compound & symmetry & system & theory & remark & result & measured \\
\hline
tetragonal Ti$_{3}$ReNi$_{2}$ & P4/mmm, #123 & - & DFT-r2SCAN & - & V/N 14 A^3/atom & - \\
In5NP3As & Imm2 & -1% uniaxial strain along [100] & HISS+SOC & - & V/N 23 A^3/atom & - \\
rhombohedral Ga$_{5}$PAs$_{3}$Sb & R3m, #160 & uniaxial strain ∥ [11$\bar{2}$0]: +2.25% & GFN1-xTB (tight binding) & - & wavenumber of the lowest-lying optical phonon at the Brillouin zone centre (negative if imaginary) 25.12 cm^-1 & - \\
trigonal GaAl$_{3}$As$_{2}$P$_{2}$ & P3m1, #156 & - & DFT-HSE06 & - & V/N 22 A^3/atom & - \\
monoclinic N$_{2}$S$_{3}$O & Cc, #9 & - & rVV10 & - & formation energy per atom 0.0 eV/atom & - \\
orthorhombic CS$_{2}$ & Cmce, #64 & pressurized to 6 GPa & PET-OMAD-S+D3(BJ) (machine-learned potential) & - & wavenumber of the lowest-lying optical phonon at the Brillouin zone centre (negative if imaginary) 75.04 cm^-1 & - \\
tetragonal TaCu$_{2}$Al$_{3}$ & P4/mmm, #123 & using the TaCu$_{2}$Zn$_{3}$ cell parameters & DFT-r2SCAN & - & ρ(300 K) 19 μΩ·cm & - \\
α-NbPd$_{3}$ & - & shear strain of +5.4% between the [110] and [001] directions & DFT-r2SCAN & without LO-TO splitting & maximum zone-center phonon frequency (no LO-TO splitting) 209 cm^-1 & - \\
ZnS2C2O6F6 & R-3 & - & rVV10 & - & V/N 13 A^3/atom & - \\
monoclinic BiSbAlS$_{4}$Br & Cm, #8 & ε$_{biax}$ = -1.6% in the (001) plane & r²SCAN+D3(BJ)-ATM & - & V/N 23 A^3/atom & - \\
rhombohedral Ta$_{5}$Si & R$\bar{3}$m, #166 & - & DFT-PBEsol & - & ρ 14.90 g/cm3; average nearest-neighbor distance ⟨d$_{NN}$⟩ 2.764 Å; lattice parameter a 5.320 Å; c 12.73 Å; avg. 1NN shell distance (Ta site) 2.942 Å & Ta5Si (hexagonal): density = 12.86 g/cm³ (theoretical density) \\
SnSi3 & Pmmn & -3% uniaxial strain along [010] & DFT-r2SCAN & - & longest Sn–X distance (X = first-shell neighbor) 2.581 Å; average lateral strain 0.642 % & - \\
tetragonal CaCuO$_{2}$ & P4/mmm, #123 & - & DFT-r2SCAN & - & V/N 12 A^3/atom & - \\
tetragonal KNiF$_{2}$Cl$_{2}$ & P4/mmm, #123 & using the KTiF$_{2}$Cl$_{2}$ cell parameters & r²SCAN-L & - & mean density of states in a window of roughly ±0.2 eV centred on E$_{F}$ 0.248 states/eV per atom & - \\
trigonal CaZn$_{2}$As$_{2}$ & P$\bar{3}$m1, #164 & ε$_{biax}$ = -2% in the (0001) plane & DFT-PBEsol & - & wavenumber of the lowest-lying optical phonon at the Brillouin zone centre (negative if imaginary) 68.71 cm^-1; mean phonon thermal conductivity κ$_{ph}$ at a temperature of 300 K 5.008 W m-1 K-1; in-plane (⊥ c) lattice thermal conductivity at 300 K 5.747 W m-1 K-1; c-axis lattice thermal conductivity at 300 K 3.530 W m-1 K-1; isotopically pure lattice thermal conductivity κ$_{pure}$ at 300 K, averaged over x, y and z 5.061 W m-1 K-1 & - \\
rhombohedral SrNiCuAl & R3m, #160 & - & DFT-PBEsol & - & basal-plane ρλ 8.812 10⁻¹⁶ Ω m²; Poisson's ratio (Voigt–Reuss–Hill average) 0.295; aggregate compressional wave velocity V$_{P}$ 4.590 km/s; shear sound speed (polycrystalline) 2.476 km/s; elastic Debye temperature θ$_{D}$ 303.9 K & - \\
tetragonal ordered K$_{2}$Te$_{0.5}$Se$_{0.5}$ & P4/mmm, #123 & using the Rb$_{4}$TeSe cell parameters & DFT-HSE06 & - & average nearest-neighbor distance ⟨d$_{NN}$⟩ 3.568 Å; average distance from the K site to its 10 nearest neighbors 3.934 Å & - \\
tetragonal GdTaSbO & P4/nmm, #129 & - & DFT-PBEsol & - & ρ 10.23 g/cm3; average nearest-neighbor distance ⟨d$_{NN}$⟩ 2.552 Å; lattice parameter a 3.987 Å; c 9.724 Å; average distance from the Gd site to its 4 nearest neighbors 2.277 Å & - \\
tetragonal LaNiGe$_{2}$Si & I4mm, #107 & - & DFT-PBEsol & - & bulk elastic modulus 109 GPa & - \\
CTi2 & P-3m1 & - & MACE-MPA-0 (machine-learned potential) & without LO-TO splitting & maximum zone-center phonon frequency (no LO-TO splitting) 522 cm^-1 & - \\
HfSiS4 & I41/amd & - & DFT (LDA) & - & conduction-band effective mass 0.34 mₑ & - \\
orthorhombic ordered Ga$_{0.75}$Al$_{0.25}$P & Pmm2, #25 & - & DFT-r2SCAN & - & formation energy per atom -0.6 eV/atom & - \\
monoclinic Ba$_{3}$SrAu$_{4}$Sn$_{2}$ & C2, #5 & - & rev-vdW-DF2 & - & mean density of states in a window of roughly ±0.4 eV centred on E$_{F}$ 0.421 states/eV per atom & - \\
Sn2S3Te & Pm & - & rVV10 & - & wavenumber of the lowest-lying optical phonon at the Brillouin zone centre (negative if imaginary) 52.89 cm^-1 & - \\